Calculated properties

With HSE06 (partly with r2SCAN force constants) + T-matrix and Boltzmann transport, we obtain for Se_Ge in alpha-germanium (with 1 × 10²⁰ cm⁻³ of charge-neutral defects) (remark: the same calculation in r2SCAN missed its lab check; rough, as its electronic state depends on the k-points; the force constants are rough) an average defect scattering rate of 0.5 THz phonons from mass contrast alone of 8e-05 ns⁻¹, an average defect scattering rate of 1 THz phonons from mass contrast alone of 0.0015 ns⁻¹, an average defect scattering rate of 1.5 THz phonons from mass contrast alone of 0.010 ns⁻¹, an average defect scattering rate of 2 THz phonons from mass contrast alone of 0.090 ns⁻¹, an average defect scattering rate of 3 THz phonons from mass contrast alone of 0.25 ns⁻¹ and an average defect scattering rate of 4 THz phonons from mass contrast alone of 0.13 ns⁻¹.
Calculations on Mg_Ge in zinc blende Ge0.5Si0.5 (ordered model, q = -2, n_def = 1×10²⁰ cm⁻³, without phonon-carrier scattering) with r2SCAN + T-matrix and Boltzmann transport (remark: this method missed its lab check on dopants that give free carriers; the change in the bonds probably reaches beyond the atoms calculated; the real, disordered material conducts heat much less well) yield an average defect scattering rate of 0.5 THz phonons from mass contrast alone of 0.0042 ns⁻¹, an average defect scattering rate of 1 THz phonons from mass contrast alone of 0.068 ns⁻¹, an average defect scattering rate of 1.5 THz phonons from mass contrast alone of 0.35 ns⁻¹, an average defect scattering rate of 2 THz phonons from mass contrast alone of 1.2 ns⁻¹, an average defect scattering rate of 3 THz phonons from mass contrast alone of 11 ns⁻¹ and an average defect scattering rate of 4 THz phonons from mass contrast alone of 45 ns⁻¹.
Calculations on Bi on Si's site in 4H-SiC (P63mc) (4H polytype, hexagonal (h) Si site, charge +1, no free-carrier scattering, 1e20 defects/cm³) with r2SCAN + T-matrix and Boltzmann transport (remark: this method missed its lab check on dopants that give free carriers) yield an average defect scattering rate of 2 THz phonons from mass contrast alone of 5.1 ns⁻¹, an average defect scattering rate of 3 THz phonons from mass contrast alone of 75 ns⁻¹, an average defect scattering rate of 4 THz phonons from mass contrast alone of 900 ns⁻¹, an average defect scattering rate of 6 THz phonons from mass contrast alone of 120 ns⁻¹, an average defect scattering rate of 8 THz phonons from mass contrast alone of 61 ns⁻¹ and an average defect scattering rate of 12 THz phonons from mass contrast alone of 69 ns⁻¹.
With r2SCAN + T-matrix and Boltzmann transport, we obtain for Sr_Ga in wurtzite gallium mononitride (P63mc, No. 186) (-1 charge state, 1 × 10²⁰ defects per cm³, excluding phonon scattering by free carriers) (remark: this method missed its lab check on dopants that give free carriers) an average defect scattering rate of 1 THz phonons from mass contrast alone of 0.0031 ns⁻¹, an average defect scattering rate of 1.5 THz phonons from mass contrast alone of 0.017 ns⁻¹, an average defect scattering rate of 2 THz phonons from mass contrast alone of 0.058 ns⁻¹, an average defect scattering rate of 3 THz phonons from mass contrast alone of 0.42 ns⁻¹, an average defect scattering rate of 4 THz phonons from mass contrast alone of 3.1 ns⁻¹ and an average defect scattering rate of 6 THz phonons from mass contrast alone of 6.3 ns⁻¹.
With HSE06 (partly with r2SCAN force constants) + T-matrix and Boltzmann transport, we obtain for Sn_As in zinc blende gallium monoarsenide (-1 charge state, 1 × 10²⁰ defects per cm³, excluding phonon scattering by free carriers) (remark: the same calculation in r2SCAN missed its lab check on dopants that give free carriers) an average defect scattering rate of 0.5 THz phonons from mass contrast alone of 0.0042 ns⁻¹, an average defect scattering rate of 1 THz phonons from mass contrast alone of 0.085 ns⁻¹, an average defect scattering rate of 1.5 THz phonons from mass contrast alone of 0.73 ns⁻¹, an average defect scattering rate of 2 THz phonons from mass contrast alone of 6.3 ns⁻¹, an average defect scattering rate of 3 THz phonons from mass contrast alone of 5.0 ns⁻¹ and an average defect scattering rate of 4 THz phonons from mass contrast alone of 2.2 ns⁻¹.
Calculations on Ta_In in zinc blende indium monophosphide (F-43m, No. 216) (charge q = 0, 2S = 2, n_def = 1×10²⁰ cm⁻³) with r2SCAN + T-matrix and Boltzmann transport (remark: this method missed its lab check; leaves out scattering by the defect's spin or reorientation) yield an average defect scattering rate of 0.5 THz phonons from mass contrast alone of 0.019 ns⁻¹, an average defect scattering rate of 1 THz phonons from mass contrast alone of 0.55 ns⁻¹, an average defect scattering rate of 1.5 THz phonons from mass contrast alone of 13 ns⁻¹, an average defect scattering rate of 2 THz phonons from mass contrast alone of 20 ns⁻¹ and an average defect scattering rate of 3 THz phonons from mass contrast alone of 11 ns⁻¹.
With PBEsol (partly with r2SCAN force constants) + T-matrix and Boltzmann transport, we obtain for Te_C in cubic diamond (carbon) (+2 charge state, 1 × 10²⁰ defects per cm³, excluding phonon scattering by free carriers) (remark: the same calculation in r2SCAN missed its lab check on dopants that give free carriers; from a small supercell, whose images affect the defect strongly) an average defect scattering rate of 4 THz phonons from mass contrast alone of 8.4 ns⁻¹, an average defect scattering rate of 6 THz phonons from mass contrast alone of 210 ns⁻¹, an average defect scattering rate of 8 THz phonons from mass contrast alone of 690 ns⁻¹, an average defect scattering rate of 12 THz phonons from mass contrast alone of 92 ns⁻¹, an average defect scattering rate of 16 THz phonons from mass contrast alone of 58 ns⁻¹ and an average defect scattering rate of 24 THz phonons from mass contrast alone of 80 ns⁻¹.
Calculations on Fe on B's site in BN (F-43m) (charge +1, no free-carrier scattering, 1e20 defects/cm³) with r2SCAN + T-matrix and Boltzmann transport (remark: this method missed its lab check on dopants that give free carriers) yield an average defect scattering rate of 3 THz phonons from mass contrast alone of 0.34 ns⁻¹, an average defect scattering rate of 4 THz phonons from mass contrast alone of 1.3 ns⁻¹, an average defect scattering rate of 6 THz phonons from mass contrast alone of 12 ns⁻¹, an average defect scattering rate of 8 THz phonons from mass contrast alone of 120 ns⁻¹, an average defect scattering rate of 12 THz phonons from mass contrast alone of 160 ns⁻¹ and an average defect scattering rate of 16 THz phonons from mass contrast alone of 69 ns⁻¹.
Calculations on Sb_As in zinc blende aluminium arsenide (with 1 × 10²⁰ cm⁻³ of charge-neutral defects) with PBEsol (partly with r2SCAN force constants) + T-matrix and Boltzmann transport (remark: the same calculation in r2SCAN missed its lab check) yield an average defect scattering rate of 0.5 THz phonons from mass contrast alone of 0.0080 ns⁻¹, an average defect scattering rate of 1 THz phonons from mass contrast alone of 0.17 ns⁻¹, an average defect scattering rate of 1.5 THz phonons from mass contrast alone of 1.5 ns⁻¹, an average defect scattering rate of 2 THz phonons from mass contrast alone of 14 ns⁻¹, an average defect scattering rate of 3 THz phonons from mass contrast alone of 16 ns⁻¹ and an average defect scattering rate of 4 THz phonons from mass contrast alone of 14 ns⁻¹.
Calculations on Sb_Ga in ZnInGaO4 (IGZO) (R3m, No. 160) (ordered approximant, 1×10²⁶ neutral defects/m³) with r2SCAN + T-matrix and Boltzmann transport (remark: this method missed its lab check; the real, disordered material conducts heat much less well; rough, as an atom is too loosely held to be harmonic) yield an average defect scattering rate of 0.5 THz phonons from mass contrast alone of 0.0032 ns⁻¹, an average defect scattering rate of 1 THz phonons from mass contrast alone of 0.053 ns⁻¹, an average defect scattering rate of 1.5 THz phonons from mass contrast alone of 0.31 ns⁻¹, an average defect scattering rate of 2 THz phonons from mass contrast alone of 1.1 ns⁻¹, an average defect scattering rate of 3 THz phonons from mass contrast alone of 2.4 ns⁻¹ and an average defect scattering rate of 4 THz phonons from mass contrast alone of 23 ns⁻¹.
Calculations on Ga_In in hexagonal indium mononitride (with 1 × 10²⁰ cm⁻³ of charge-neutral defects) with r2SCAN + T-matrix and Boltzmann transport (remark: this method missed its lab check) yield an average defect scattering rate of 0.5 THz phonons from mass contrast alone of 0.0031 ns⁻¹, an average defect scattering rate of 1 THz phonons from mass contrast alone of 0.049 ns⁻¹, an average defect scattering rate of 1.5 THz phonons from mass contrast alone of 0.25 ns⁻¹, an average defect scattering rate of 2 THz phonons from mass contrast alone of 0.84 ns⁻¹, an average defect scattering rate of 3 THz phonons from mass contrast alone of 9.1 ns⁻¹ and an average defect scattering rate of 4 THz phonons from mass contrast alone of 21 ns⁻¹.
Calculations on Si_Al in zinc blende aluminum monophosphide (+1 charge state, 1 × 10²⁰ defects per cm³, excluding phonon scattering by free carriers) with HSE06 (partly with r2SCAN force constants) + T-matrix and Boltzmann transport (remark: the same calculation in r2SCAN missed its lab check on dopants that give free carriers) yield an average defect scattering rate of 1 THz phonons from mass contrast alone of 5.7e-05 ns⁻¹, an average defect scattering rate of 1.5 THz phonons from mass contrast alone of 0.00032 ns⁻¹, an average defect scattering rate of 2 THz phonons from mass contrast alone of 0.0012 ns⁻¹, an average defect scattering rate of 3 THz phonons from mass contrast alone of 0.011 ns⁻¹, an average defect scattering rate of 4 THz phonons from mass contrast alone of 0.065 ns⁻¹ and an average defect scattering rate of 6 THz phonons from mass contrast alone of 0.11 ns⁻¹.
With HSE06 (partly with r2SCAN force constants) + T-matrix and Boltzmann transport, we obtain for Zn_Ga in alpha-gallium sesquioxide (-1 charge state, 1 × 10²⁰ defects per cm³, excluding phonon scattering by free carriers) (remark: the same calculation in r2SCAN missed its lab check on dopants that give free carriers) an average defect scattering rate of 1.5 THz phonons from mass contrast alone of 0.0010 ns⁻¹, an average defect scattering rate of 2 THz phonons from mass contrast alone of 0.0036 ns⁻¹, an average defect scattering rate of 3 THz phonons from mass contrast alone of 0.027 ns⁻¹, an average defect scattering rate of 4 THz phonons from mass contrast alone of 0.19 ns⁻¹, an average defect scattering rate of 6 THz phonons from mass contrast alone of 0.40 ns⁻¹ and an average defect scattering rate of 8 THz phonons from mass contrast alone of 0.53 ns⁻¹.
Calculations on Be on In's site in zinc-blende InAs (F-43m) (charge -1, no free-carrier scattering, 1e20 defects/cm³) with HSE06 (partly with r2SCAN force constants) + T-matrix and Boltzmann transport (remark: the same calculation in r2SCAN missed its lab check on dopants that give free carriers) yield an average defect scattering rate of 0.5 THz phonons from mass contrast alone of 0.045 ns⁻¹, an average defect scattering rate of 1 THz phonons from mass contrast alone of 0.84 ns⁻¹, an average defect scattering rate of 1.5 THz phonons from mass contrast alone of 7.1 ns⁻¹ and an average defect scattering rate of 2 THz phonons from mass contrast alone of 44 ns⁻¹.
Calculations on a substitutional vanadium impurity in diamond cubic elemental silicon (defect conc. 1E20/cm3, q = -1, 2 unpaired e⁻, excl. free-carrier scattering) with HSE06 (partly with r2SCAN force constants) + T-matrix and Boltzmann transport (remark: the same calculation in r2SCAN missed its lab check on dopants that give free carriers; leaves out scattering by the defect's spin or reorientation; from a small supercell, whose images affect the defect strongly) yield an average defect scattering rate of 1 THz phonons from mass contrast alone of 0.018 ns⁻¹, an average defect scattering rate of 1.5 THz phonons from mass contrast alone of 0.10 ns⁻¹, an average defect scattering rate of 2 THz phonons from mass contrast alone of 0.39 ns⁻¹, an average defect scattering rate of 3 THz phonons from mass contrast alone of 4.7 ns⁻¹, an average defect scattering rate of 4 THz phonons from mass contrast alone of 29 ns⁻¹ and an average defect scattering rate of 6 THz phonons from mass contrast alone of 19 ns⁻¹.
Calculations on Er_Al in 2H-aluminium nitride (with 1 × 10²⁰ cm⁻³ of charge-neutral defects) with PBEsol (partly with r2SCAN force constants) + T-matrix and Boltzmann transport (remark: the same calculation in r2SCAN missed its lab check) yield an average defect scattering rate of 2 THz phonons from mass contrast alone of 6.7 ns⁻¹, an average defect scattering rate of 3 THz phonons from mass contrast alone of 110 ns⁻¹, an average defect scattering rate of 4 THz phonons from mass contrast alone of 470 ns⁻¹, an average defect scattering rate of 6 THz phonons from mass contrast alone of 77 ns⁻¹, an average defect scattering rate of 8 THz phonons from mass contrast alone of 65 ns⁻¹ and an average defect scattering rate of 12 THz phonons from mass contrast alone of 71 ns⁻¹.